Simulation summary

Calculations on the ligand transfer F* + SiCl3(CH3) → Cl* + SiFCl2(CH3), which hands Cl to a top In atom (originally bonded to 6 F) on (011̄2) InF₃ (1.17 nm² cell) with r2SCAN+rVV10 (remark: not checked against measurements) yield an energy of the most strongly bound state found (relative to the separated reactants) of -1.45 eV and a reaction energy (from the most strongly bound state found to the separated products) of 0.62 eV.
Calculations on the ligand transfer F* + BCl3 → Cl* + BFCl2, which hands Cl to a top Cd atom (originally bonded to 7 F) on (111) CdF₂ (1.50 nm² cell) with r2SCAN+rVV10 (remark: not checked against measurements) yield an energy of the most strongly bound state found (relative to the separated reactants) of -2.96 eV and a reaction energy (from the most strongly bound state found to the separated products) of 1.59 eV.
With ωB97M-V//r2SCAN+rVV10, we obtain for the ligand transfer F* + SiCl(CH3)3 → Cl* + SiF(CH3)3, which hands Cl to a top Zn atom (originally bonded to 5 F) on (110) ZnF₂ (1.65 nm² cell) (remark: not checked against measurements) an energy of the most strongly bound state found (relative to the separated reactants) of -1.84 eV and a reaction energy (from the most strongly bound state found to the separated products) of 1.17 eV.
With rev-vdW-DF2//r2SCAN+rVV10, we obtain for the ligand transfer F* + AlCl(CH3)2 → CH3* + AlFCl(CH3), which hands CH3 to a top Al atom (originally bonded to 2 O and 2 F) on fluorinated α-Al₂O₃(0001) with 10.2×10¹⁴ F/cm² (1.37 nm² cell) (remark: not checked against measurements; the starting site has a lower form) an energy of the most strongly bound state found (relative to the separated reactants) of -1.94 eV and a reaction energy (from the most strongly bound state found to the separated products) of 1.63 eV.
With r2SCAN+rVV10, we obtain for the ligand transfer F* + AlCl(CH3)2 → Cl* + AlF(CH3)2, which hands Cl to a top Zn atom (originally bonded to 4 F and 1 O; already with 1 Cl in place of as many F) on fluorinated wurtzite ZnO(10-10), with 11.9 F per nm² (1.34 nm² cell) (remark: not checked against measurements; the surface is metastable, as it has a lower form) an energy of the most strongly bound state found (relative to the separated reactants) of -2.58 eV and a reaction energy (from the most strongly bound state found to the separated products) of 1.92 eV.
With rev-vdW-DF2//r2SCAN+rVV10, we obtain for the ligand transfer F* + SiBr(CH3)3 → Br* + SiF(CH3)3, which hands Br to a top La atom (originally bonded to 9 F) on (0001) LaF₃ (1.33 nm² cell) (remark: not checked against measurements) an energy of the most strongly bound state found (relative to the separated reactants) of -1.20 eV and a reaction energy (from the most strongly bound state found to the separated products) of 0.66 eV.
With HSE06-D3(BJ)//r2SCAN+rVV10, we obtain for the ligand transfer F* + HBr → Br* + HF, which hands Br to a top Hf atom (originally bonded to 6 F) on (100) HfF₄ (1.52 nm² cell) (remark: not checked against measurements) an energy of the most strongly bound state found (relative to the separated reactants) of -0.73 eV and a reaction energy (from the most strongly bound state found to the separated products) of 0.85 eV.
With rev-vdW-DF2//r2SCAN+rVV10, we obtain for the ligand transfer F* + AlCl3 → Cl* + AlFCl2, which hands Cl to a top Zr atom (originally bonded to 5 F and 3 O) on fluorinated m-ZrO₂(1̄11), F areal density 18.0 × 10¹⁴ cm⁻² (1.33 nm² cell) (remark: not checked against measurements; the starting site has a lower form; the surface is metastable, as it has a lower form) an energy of the most strongly bound state found (relative to the separated reactants) of -1.39 eV and a reaction energy (from the most strongly bound state found to the separated products) of 1.55 eV.
Calculations on the ligand transfer F* + SiCl(CH3)3 → Cl* + SiF(CH3)3, which hands Cl to a top Hf atom (originally bonded to 5 F and 1 O) on amorphous HfO2 with 6.7 F per nm² (1.19 nm² cell) with HSE06-D3(BJ)//r2SCAN+rVV10 (remark: not checked against measurements; one patch of a glass that a learned potential made; the surface is metastable, as it has a lower form) yield an energy of the most strongly bound state found (relative to the separated reactants) of -1.39 eV and a reaction energy (from the most strongly bound state found to the separated products) of 1.22 eV.
With ωB97M-V//r2SCAN+rVV10, we obtain for the ligand transfer F* + B(CH3)3 → CH3* + BF(CH3)2, which hands CH3 to a top Al atom (originally bonded to 5 F) on α-AlF₃(112̄0) slab (1.39 nm² cell) (remark: not checked against measurements) an energy of the most strongly bound state found (relative to the separated reactants) of -1.01 eV and a reaction energy (from the most strongly bound state found to the separated products) of 1.18 eV.
With ωB97M-V//r2SCAN+rVV10, we obtain for the ligand transfer F* + In(CH3)3 → CH3* + InF(CH3)2, which hands CH3 to a top Al atom (originally bonded to 4 F and 2 O) on amorphous AlOF (1.39 nm² cell) (remark: not checked against measurements; one site of one small amorphous model; the starting site has a lower form) an energy of the most strongly bound state found (relative to the separated reactants) of -1.96 eV and a reaction energy (from the most strongly bound state found to the separated products) of 2.96 eV.
Calculations on the ligand transfer F* + HBr → Br* + HF, which hands Br to a top Ca atom (originally bonded to 7 F) on (111) CaF₂ (1.52 nm² cell) with r2SCAN+rVV10 (remark: not checked against measurements) yield an energy of the most strongly bound state found (relative to the separated reactants) of -0.99 eV and a reaction energy (from the most strongly bound state found to the separated products) of 0.72 eV.
Calculations on the ligand transfer F* + SiHCl(CH3)2 → Cl* + SiHF(CH3)2, which hands Cl to a top Ga atom (originally bonded to 3 N and 3 F) on GaN(0001), with three F for every four top Ga atoms (1.40 nm² cell) with RPBE//r2SCAN+rVV10 (remark: not checked against measurements; the polar slab has an unscreened field) yield an energy of the most strongly bound state found (relative to the separated reactants) of -0.96 eV.
Calculations on the ligand transfer F* + Hhfac → hfac* + HF, which hands hfac to a top Ga atom (originally bonded to 3 F and 2 O) on fluorinated β-Ga₂O₃(010) with 11.6 F/nm² (1.37 nm² cell) with ωB97M-V//r2SCAN+rVV10 (remark: not checked against measurements; the surface is metastable, as it has a lower form) yield an energy of the most strongly bound state found (relative to the separated reactants) of -2.00 eV and a reaction energy (from the most strongly bound state found to the separated products) of 0.91 eV.